Calculations on the aqueous conversion of [BaF(H2O)7]⁺ (square antiprismatic, singlet) to [BaF(H2O)8]⁺ (capped square antiprismatic, singlet) (balanced with H2O(l)) with ωB97M-V/SMD//B3LYP-D4 with 12 explicit outer waters and a learned potential's vibrations (remark: not checked against measurements; unsure by about 10 kJ/mol) yield a ΔG°(25 °C) of 7.0 kJ mol⁻¹.
Calculations on the aqueous conversion of [Zr(C7H4O3)(H2O)6]²⁺ (square antiprismatic, singlet, ligand bound by 1 carboxyl O and 1 phenolic O) to [Zr(C7H5O3)(OH)(H2O)4]²⁺ (pentagonal bipyramidal, singlet, ligand bound by 1 carboxyl O and 1 phenolic O, protonated at carboxyl O) (balanced by liquid water; ligand, in any protonation state: salicylate) with ωB97M-V/SMD//B3LYP-D4 with no outer waters (remark: not checked against measurements) yield a ΔG°(25 °C) of -4.1 kJ mol⁻¹.